Hg(CN)2 (space group I-42d) was studied in r2SCAN, where its high-frequency relative permittivity equals 2.70.
NaThTeF3 (space group P3m1) was studied in r2SCAN, where its calculated density equals 6.46 g cm⁻³, its energy above the convex hull of competing phases equals 45 meV atom⁻¹ and its cohesive energy equals 5.22 eV atom⁻¹.
LiMg2Sn2 intermetallic (space group P-3m1) was studied in r2SCAN, where its average volume per atom equals 25 A^3/atom.
Within vdW-DF-cx, Sn4Sb2Se (space group R-3m) is found to have a calculated density of 6.67 g cm⁻³, an energy above the convex hull of competing phases of 19 meV atom⁻¹ and a DOS(EF) of 0.21 per eV per atom.
Within r²SCAN+rVV10, Bi3TeI (space group R3m) is found to have a net spin moment of 0.0 μB per atom.
zinc carbide (ZnC2) (space group P-3m1) (wavelength: 633, thickness: 10) was studied in r2SCAN, where its C* value in CIELAB colour space equals 7, its total solar absorptance of a smooth, flat surface equals 51 %, its light transmittance τv of a layer of thickness 10 nm under daylight illumination equals 47 %, its spectral width of the hyperbolic region equals 1.21 eV and its polarization contrast in reflectance at 633 nm equals 6 points.
rubidium nickel fluoride (Rb2NiF5) (space group P4/mmm) was studied in r²SCAN+U, where its average volume per atom equals 18 A^3/atom.
Pd2PbBi (space group P-6m2) was studied in r2SCAN, where its formation energy from the elements equals -0.3 eV atom⁻¹.
hafnium telluride (HfTe) (space group P-6m2) was studied in r²SCAN+D4, where its average volume per atom equals 23 A^3/atom.
Within r²SCAN+rVV10, BaSnN2 (space group R-3m) is found to have a theoretical smallest direct band-gap energy Eg,dir of 1.35 eV.
SrZnAsF (space group P4/nmm) was studied in r2SCAN, where its net spin moment equals 0.0 μB per atom.
Within PBEsol with the coupling to phonons, magnesium thallium bismuth hydride (MgTlBiH) (space group P4/nmm) is found to have a Sommerfeld constant γ of 4.90 mJ/(mol K²).